Calculated properties

At the RPBE//r2SCAN+rVV10 level, the etch step H(g) → H (on the site's own Si), with the surface's Ge-Si parted (the first reaction of H• near the Si-Si dimer bond of (*Ge)(*Si)(*SiH)SiH; Ge in place of one of the site's Si neighbours) on Si(100)(2×1)-H, one H atop each dimer atom (1.18 nm² cell) (remark: not checked against measurements) shows an E(product) − E(separated reactants) of -1.03 eV. According to CCSD(T)//ωB97X-D3(BJ), the gas-phase dissociative electron attachment e⁻ + IrOF → IrO⁻ + F (remark: not checked against measurements; some of this molecule's thresholds have a large triples correction) has a 0 K thermochemical threshold energy of 3.33 eV. According to detailed balance with unit sticking on r2SCAN+rVV10//rev-vdW-DF2, AlClF2 adsorbed on NiAl(110) exposing both Al and Ni atoms (remark: the same calculation in rev-vdW-DF2 missed its lab check on binding energies) has a log10 k_des (s⁻¹) at 200 °C of -5.3, a log10 k_des (s⁻¹) at 300 °C of -1.4 and a log10 k_des (s⁻¹) at 400 °C of 1.3. According to r2SCAN+rVV10, La-for-Hf substitution at the (010)-plane 180° ferroelectric domain wall in o-phase (Pca2_1) Hf0.5Zr0.5O2 (with the tetragonal pattern reversed and the polar layers in register, which is locally Pbca, cations ordered in planes that alternate along c, charge -1, defect at (0, 0, 0) of the non-polar parent's cell, one defect per 53 Å² of wall, wall moving with oxygen crossing the cation plane) (remark: not checked against measurements; uncorrected for its images' field, which can attract the wall) has an energy barrier for the domain wall to step through the defect in the easier direction of 0.745 eV, a domain-wall step barrier through the defect, harder direction of 0.838 eV, a maximum cumulative energy rise as the domain wall passes the defect, easier direction of 0.855 eV and an overall activation energy for the domain wall to cross the defect, harder direction of 0.934 eV. At the DLPNO-CCSD(T)/CBS//B3LYP-D4 plus ωB97M-V/SMD solvation with no outer waters level, the aqueous equilibrium [B(OH)4]⁻ + C3H4O4 ⇌ [B(C3H2O4)(OH)2]⁻ + 2 H2O (ligand, in any protonation state: malonate) (remark: not checked against measurements, and ωB97M-V/SMD's mean absolute error on binding constants is 8.1 log units) shows a log Keq at 25 °C of 12.1. According to HSE06, the (Zr_Si + V_Si) complex in quartz (SiO2) in No. 154 (charge -1, spin 1/2, about C1 symmetry, nucleus: Zr with 6 O at 1.96 to 2.42 Å, part of the defect, 2.42 Å from the atom with the most spin) (remark: the isotropic part is numerically unsure by about 3 MHz; the isotropic part lacks core polarization) has an isotropic component of the ⁹¹Zr hyperfine tensor of 3.72 MHz. According to ωB97M-V//ωB97X-D3(BJ), gaseous MoOCl(OiPr)⁻ (anion of: chloro(isopropoxo)oxomolybdenum) has a multiplicity of the electronic ground state of 2. At the r2SCAN+rVV10 level, a short-circuited metal-insulator-metal stack (metal: Mo(110), insulator: wurtzite Al0.67Sc0.33N(0001)) (10 cation planes thick, ordered alloy with zigzag chains of the rarer cation, bcc Mo strained to fit the film, abrupt single-domain model, at the interface that the polarization points away from) (remark: not checked against measurements) shows an area-normalised count of contacts from film scandium to electrode molybdenum of 15.7 per nm², a shortest contact distance between film Sc and electrode Mo atoms of 2.74 angstrom and an avg. contact length, film Sc to electrode Mo of 3.28 angstrom. According to ωB97X-D3(BJ), the reactant complex of the gas-phase reaction Ru(C2H5)Cp(CO) + B(OH)(OSiH3)2 → RuH(OB(OSiH3)2)(C2H5)Cp(CO) (singlet; second reactant: a molecular model of boron's hydroxyl; surface modeled: silica) has an interatomic distance R(H-O) for the bond cleaved during the reaction of 0.98 angstrom, a MBO of the H–O bond that breaks in the reaction of 0.86, a distance between the Ru and H atoms that become bonded in the reaction of 2.56 angstrom, a Mayer bond index of the Ru-H bond that the reaction creates of 0.03, a distance between the Ru and O atoms that become bonded in the reaction of 3.53 angstrom and a Mayer bond index of the Ru-O bond that the reaction creates of 0.00. According to rev-vdW-DF2, the Co(CO)3* fragmentation step giving Co(CO)2* + CO* on an Co(0001) slab (remark: this method puts whole depositions too far uphill; a ligand is bound by another atom than usual) has an energy change of the surface reaction, each species adsorbed on its own of -0.14 eV. According to transition-state theory on RPBE-D3(0) on r2SCAN+rVV10 geometries, one Ne atom on free-standing monolayer 1H-MoS2 with O in place of one S of the upper face (remark: not checked against measurements; bonds of the sheet break open; new bonds form within the sheet; assumes that the spin changes freely; rough, by a factor of ten or more; no tunnelling) has a common logarithm of the passage rate in s⁻¹ through one opening from gas at 1 bar and 25 °C of -141.6 and a common logarithm of the passage rate in s⁻¹ through one opening from gas at 1 bar and 400 °C of -59.2. According to r2SCAN+rVV10, CoCp(CO)2 adsorbed on hydroxylated rutile SnO2(110), with 4.7 terminal OH and 4.7 bridging OH per nm² (coverage 0.78 per nm², intact) (remark: the gap nearly closes, so it's sensitive to the cell and method) has a minimum H-bond length, surface O-H···O (H···acceptor distance) of 2.05 angstrom and a largest Δr(Co–C) upon adsorption of 0.016 angstrom. According to r2SCAN with half a core hole, an O atom (neighbours Ga at 1.91 Å (which has 5 O), Zn at 2.01 Å (5 O), In at 2.08 Å (4 O); 2.61 Å from the defect) at an O vacancy (charge 0; the missing O was bonded to 2 In, 1 Ga and 1 Zn; nearest metals In at 1.8 Å, Zn at 1.9 Å, Ga at 2.2 Å, In at 2.7 Å and Zn at 3.2 Å) in amorphous InGaZnO4 (1 eV broadening, energy scale calibrated to ZnO's measured peak) (remark: not checked against measurements; a learned potential made the glass) has an O K-edge XAS peak cross-section (1st of 3 peaks) of 1.08 Mb, an O K-edge XAS intensity at the top of peak 2 of 3 (as a cross section) of 0.78 Mb and a photoabsorption cross-section σ at the 3rd of 3 O K-edge peaks of 0.44 Mb. According to RPBE//r2SCAN+rVV10, the etch step HBr(g) → Br (on 2 Cu) + H (on 3 Cu) (HBr breaking its H-Br bond) on bare Cu(110) (1.08 nm² cell) (remark: not checked against measurements) has an E(product) − E(separated reactants) of -1.18 eV. At the LAK on r2SCAN geometries level, an O atom (bonded to 1 In, 1 Ga and 2 Zn; 3.42 Å from the defect) at an O vacancy holding one H (charge -1; as H on metal; the missing O was bonded to 2 Ga and 1 Zn; nearest metals Ga at 1.8 Å, Zn at 2.0 Å, Ga at 2.4 Å, Zn at 2.5 Å and Zn at 3.1 Å) in amorphous mixed oxide of indium, gallium and zinc in the atomic proportions 1:3:6 (remark: such values missed their lab check; a learned potential made the glass; it may ionize in a larger cell; metals trap two of the electrons, and in HSE06 such forms are almost never as stable as charge +1) shows a ¹⁷O QCC (C_Q) of -2.39 MHz. According to DD-PBE0 on HSE06 geometries, the (C_O + H_i) complex in ordered Hf0.5Zr0.5O2 in No. 7 (polar orthorhombic phase, Hf and Zr in alternate (001) planes, charge 0, spin 1/2, on the O site with 2 Hf and 1 Zr at a mean 2.11 Å, about C1 symmetry) (remark: this charge is never the stable one) has a total net spin on carbon atoms of 0.65 electrons, a total net spin on hydrogen atoms of 0.06 electrons, a total net spin on hafnium atoms of 0.07 electrons, a total net spin on oxygen atoms of 0.17 electrons and a total net spin on zirconium atoms of 0.05 electrons. According to r2SCAN+rVV10 on rescaled r2SCAN geometries, the V_Rh–O complex in RhSi in No. 62 (O next to 3 Si) (remark: not checked against measurements) has an Eb of interstitial O to the vacancy (no ZPE, Eb > 0 for attraction) of 2.98 eV and a trapping energy of interstitial oxygen at the vacancy (positive if trapping is favourable, including r2SCAN zero-point energy) of 2.97 eV. At the r2SCAN+rVV10 + harmonic transition-state theory on rescaled rev-vdW-DF2 geometries and vibrations level, S out-diffusion at Al-terminated RuAl(100) (1.4 S atoms/nm², from its most stable site up to 2.15 Å deep to that on the surface) (remark: not checked against measurements; a host atom moved far off its site; metastable, as a structure with a displaced host atom lies over 1 eV lower; the saddle leads to a state with a displaced host atom) shows a common logarithm of the first-order rate constant (s⁻¹) at 200 °C of 1.3, a common logarithm of the first-order rate constant (s⁻¹) at 300 °C of 3.3 and a common logarithm of the first-order rate constant (s⁻¹) at 400 °C of 4.7. According to rev-vdW-DF2, BF2(ads) on B-precovered Mo(321) with an B areal density of 23.4 × 10^14 cm⁻² (1.11 nm² cell) (remark: the layer has a lower arrangement that the search missed) has a shortest B(adsorbate)–B(surface) bond length of 1.74 angstrom and a d(F–B) in the adsorbate of 1.33 angstrom. According to optB88-vdW//r2SCAN+rVV10, the reaction [C6H6N]* + HfCl4 → Cl* + [C6H6N]HfCl3 at a full inhibitor layer of aniline (bound by aniline + OH* → C6H6N* + H2O; 3.8 per nm²) on native-oxide model for ruthenium consisting of a disordered RuO2 layer on Ru(0001) with 3.8 OH per square nanometre (1.57 nm² cell) (remark: not checked against measurements; its electronic state is in doubt; one patch of a glass that a learned potential made) has a ΔEr for non-interacting reactants going to non-interacting products of 0.97 eV. According to r2SCAN+rVV10, the reaction PH3 → PH2* + H* on amorphous HfO2 surface with an OH density of 6.7 nm⁻² (1.19 nm² cell) (remark: one patch of a glass that a learned potential made; other bonds change too) has a q_Bader of the reacting Hf atom at the transition state of 2.65 e, a q_Bader of the reacting O atom at the transition state of -1.40 e, a q_Bader of the reacting P atom at the transition state of 1.60 e and a q_Bader of the reacting H atom at the transition state of -0.52 e. According to LAK on r2SCAN geometries, a Zn atom (bonded to 4 O; 3.49 Å from the defect) at an O vacancy holding two H (charge 0; as two H on metals; the missing O was bonded to 1 In and 3 Zn; nearest metals Zn at 1.8 Å, In at 2.1 Å, Zn at 2.1 Å, Zn at 2.6 Å and Zn at 3.5 Å) in amorphous mixed oxide of indium, gallium and zinc in the atomic proportions 1:1:2 (remark: such values missed their lab check; a learned potential made the glass) has a ⁶⁷Zn quadrupolar coupling constant C_Q of -14.6 MHz. According to optB88-vdW//rev-vdW-DF2, dissociation of adsorbed Si2Cl6 into 2 adsorbed SiCl3 on the Si-terminated NiSi2(111) surface (remark: the same calculation in rev-vdW-DF2 missed its lab check; a lower path, on which other bonds change too, may exist; only an estimate, as no saddle converged) has a transition-state energy relative to the adsorbed reactant of 1.04 eV and an apparent activation energy relative to the gas-phase reactant of 0.39 eV. At the r2SCAN+rVV10 level, RuCp2 adsorbed on hydroxylated monoclinic ZrO2(-111), with 4.5 bridging OH per nm² (coverage 0.75 per nm², intact) shows a surface deformation energy of 0.12 eV, a ΔE_def of the adsorbate of 0.03 eV, an interaction energy (E_int) of the distorted fragments, adsorbate and surface of -1.01 eV and a nonlocal dispersion contribution to the adsorption energy of -0.50 eV.